Computed values

crystal & space group & system & functional & remark & result \\
\hline
LiSr2Mg2ScN4 & P21/m, No. 11 & - & DFT-r2SCAN & - & total magnetic moment per atom 0.00 Bohr magnetons per atom \\
Ta2VC3 & P-3m1, No. 164 & - & DFT-r2SCAN & - & E_f -0.61 eV/atom \\
Sc2TiO5 & Pnma, No. 62 & (101) surface & DFT-r2SCAN & - & surface formation energy 0.96 J/m² \\
dizirconium silicide (Zr2Si) & I4/mcm, No. 140 & (332) surface & DFT-r2SCAN & - & WF 3.91 eV \\
Al2PI2Br & I-42d, No. 122 & - & PBE0 & - & calculated minimum direct energy gap 4.07 eV; density ρ 3.62 g/cm^3; ΔE vs. competing phases 60 meV/atom \\
ordered CoGa0.5Al0.5 & Fm-3m, No. 225 & - & DFT-r2SCAN & - & modulus of rigidity 118 GPa; modulus of elasticity 290 GPa \\
Zr2TaN3 & I4/mmm, No. 139 & - & DFT-r2SCAN & - & modulus of rigidity 150 GPa; modulus of elasticity 383 GPa \\
BeZnP4 & Pbca, No. 61 & - & DFT-r2SCAN & - & modulus of rigidity 57 GPa; modulus of elasticity 139 GPa \\
Rh2Ge3Te3 & P1, No. 1 & (100) surface & r²SCAN+rVV10 & may be polar & surface formation energy 0.89 J/m² \\
CuPSe2 & P21/c & (100) surface & r²SCAN+rVV10 & - & surface formation energy 0.14 J/m² \\
SrGdCuSe3 & Pnma, No. 62 & - & DFT-HSE06 & - & calculated minimum direct energy gap 1.87 eV; calculated electronic band gap E_g with SOC included 1.81 eV \\
EuIn15Te7Se16I & P1, No. 1 & - & r²SCANh & - & site magnetic moment (max.) 6.91 μ_B; spontaneous magnetization 0.06 T \\